Calculated properties

Within GAM, orthorhombic ordered K0.6Na0.4I(010) in #71 (t_film = 13.7 Å) (remark: doubtful: it includes the strain energy of another functional's geometry) is found to have a surface formation energy of 0.09 J/m^2.